Calculated properties

r2SCAN meta-GGA predicts that Os2Al2Si (P4/mmm) has a volume of 13.4 Å³ per atom.
DD-r²SCANH with spin-orbit coupling gives Cu2MgO4 (I41/a) a calculated band gap of 1.84 eV.
r²SCAN+rVV10 gives RbYHf2O6 (P4/mmm) a bulk modulus of 78 GPa.
r2SCAN meta-GGA predicts that B2 IrAl(110) has a surface energy of 1.97 J/m².
r2SCAN meta-GGA predicts that Na14Cd3Sb4O20 (P-1) has a shear modulus of 43 GPa and a Young's modulus of 110 GPa.
r2SCAN meta-GGA gives PaPt (Pm-3m) a largest atomic moment of 0.56 μB, a magnetisation of 0.20 T, a size of the spin polarisation at Fermi level of 8 % and a lead of parallel spins over the best other order of 7 meV per magnetic atom.
r2SCAN meta-GGA predicts that NaCu3Ti2Ta2O12 (Pn-3) has a shear modulus of 109 GPa and a Young's modulus of 283 GPa.
r2SCAN meta-GGA gives ZrCoGaAl4(112) (P4/mmm) (NM calculation) a surface energy of 1.51 J/m².